DFT results

| compound | symmetry | system | theory | result |
|---|---|---|---|---|
| K3LiGeO4 | Pbca | temperature: 300 | Boltzmann equation in r²SCAN | mean ratio of phonon line width to phonon frequency at 300 K (DFT-BTE, r2SCAN) 10.40 % |
| MgCoCrS4 | Imma | temperature: 300 | Boltzmann equation in r²SCAN | mean ratio of phonon line width to phonon frequency at 300 K (DFT-BTE, r2SCAN) 0.46 %; relative coherence contribution to the lattice thermal conductivity at 300 K (BTE, r2SCAN) 1.16 % |
| Ta2V4O9 | P-3c1 | temperature: 300 | Boltzmann equation in r²SCAN | mean ratio of phonon line width to phonon frequency at 300 K (DFT-BTE, r2SCAN) 1.63 %; relative coherence contribution to the lattice thermal conductivity at 300 K (BTE, r2SCAN) 3.87 % |
| Cs4Mg3Br4Cl6 | Cmce | - | Boltzmann equation in r²SCAN | mean ratio of phonon line width to phonon frequency at 300 K (DFT-BTE, r2SCAN) 10.39 % |
| BaTeO3 | P41 | temperature: 300 | Boltzmann equation in r²SCAN | mean ratio of phonon line width to phonon frequency at 300 K (DFT-BTE, r2SCAN) 21.98 % |
| BaAg2S2 | Pnma | temperature: 300 | Boltzmann equation in r²SCAN+rVV10 | mean ratio of phonon line width to phonon frequency at 300 K (DFT-BTE, r2SCAN) 8.89 % |
| Ra2HfSi2O8 | P4bm | temperature: 300 | Boltzmann equation in r²SCAN | mean ratio of phonon line width to phonon frequency at 300 K (DFT-BTE, r2SCAN) 8.02 % |
| TiTaRu4AlSi | P4/mmm | temperature: 300 | Boltzmann equation in r²SCAN | mean ratio of phonon line width to phonon frequency at 300 K (DFT-BTE, r2SCAN) 0.33 %; relative coherence contribution to the lattice thermal conductivity at 300 K (BTE, r2SCAN) 0.60 % |
| CrGeS3 | R-3 | temperature: 300 | Boltzmann equation in r²SCAN+rVV10 | mean ratio of phonon line width to phonon frequency at 300 K (DFT-BTE, r2SCAN) 0.53 %; relative coherence contribution to the lattice thermal conductivity at 300 K (BTE, r2SCAN) 0.50 % |
| Cs2ZnPb | P42/m | - | Boltzmann equation in r²SCAN | mean ratio of phonon line width to phonon frequency at 300 K (DFT-BTE, r2SCAN) 12.90 % |
| Rb2WO2F4 | P-1 | - | Boltzmann equation in r²SCAN | mean ratio of phonon line width to phonon frequency at 300 K (DFT-BTE, r2SCAN) 8.70 % |
| CsReO4 | Pnma | temperature: 300 | Boltzmann equation in r²SCAN+rVV10 | mean ratio of phonon line width to phonon frequency at 300 K (DFT-BTE, r2SCAN) 38.22 % |
| Tl2In2Ga2Te9 | P-4 | temperature: 300 | Boltzmann equation in r²SCAN+rVV10 | mean ratio of phonon line width to phonon frequency at 300 K (DFT-BTE, r2SCAN) 5.42 %; relative coherence contribution to the lattice thermal conductivity at 300 K (BTE, r2SCAN) 28.28 % |
| Tl2ZnSiTe4 | I-42m | temperature: 300 | Boltzmann equation in r²SCAN | mean ratio of phonon line width to phonon frequency at 300 K (DFT-BTE, r2SCAN) 21.10 % |
| CsRbSnBrCl5 | Imm2 | temperature: 300 | Boltzmann equation in r²SCAN | mean ratio of phonon line width to phonon frequency at 300 K (DFT-BTE, r2SCAN) 16.38 % |
| SrPb3Se4 | Pm-3m | temperature: 300 | Boltzmann equation in r²SCAN+rVV10 | mean ratio of phonon line width to phonon frequency at 300 K (DFT-BTE, r2SCAN) 9.93 % |